DFT results

1. Hf4MnRu5 [P4/mmm], 99Ru Mössbauer spectrum: r²SCAN average isomer shift relative to Ru metal -0.13 mm/s
2. C16H30NiO6 [P-1]: r2SCAN+rVV10 average Bader volume per Ni atom 8.5 Å3, average Bader volume per H atom 6.3 Å3, average Bader volume per C atom 9.0 Å3, average Bader volume per O atom 13.9 Å3
3. CuNaK4As2 [P63/mmc]: HSE theoretical smallest direct gap 0.96 eV, theoretical band gap including spin-orbit coupling 0.89 eV
4. Ga2InTl3I6 [C2/m]: r2SCAN+rVV10 Ga NQCC (absolute value) 1.93 MHz, highest pure quadrupole resonance frequency of gallium 1.03 MHz
5. AlZn2Hf3 [P4/mmm]: r²SCAN hyperbolic bandwidth 0.00 eV, average interband ε₂ between 800 and 2500 nm 36
6. CeCaKBr6 [P-31c]: r2SCAN+U formation energy relative to the convex hull 16 meV per atom, density 3.36 g cm⁻³
7. C12H8O3 [P-1]: r2SCAN+rVV10 conduction-band density-of-states effective mass 3.1 mₑ, electron effective density of states (Nc) at room temperature 1.4e+20 cm⁻³, energy offset of the second conduction band from the first 0.19 eV, hole eff. mass 4.0 mₑ, density of states effective mass of holes 7.3 mₑ, NV (300 K) 4.9e+20 cm⁻³
8. VWPd4 [P4/mmm]: r²SCAN elastic tensor component C11 362 GPa, elastic tensor component C12 86.8 GPa, elastic tensor component C13 147 GPa, elastic tensor component C33 294 GPa, elastic tensor component C44 102 GPa, elastic tensor component C66 40.4 GPa
9. Pb2TeO6 [P-31c]: HSE theoretical band gap Eg 2.2 eV
10. V2Ba3Se3S4 [P63]: r2SCAN+rVV10 elastic tensor component C11 52.1 GPa, elastic tensor component C12 27.5 GPa, elastic tensor component C13 25.8 GPa, elastic tensor component C33 62.5 GPa, elastic tensor component C44 20.1 GPa
11. ZnSc8C4 [C2/m]: r²SCAN density of electronic states at εF 0.49 per eV per atom
12. Ca2Au2Sn [C2/c]: r²SCAN theoretical band gap Eg 0.0 eV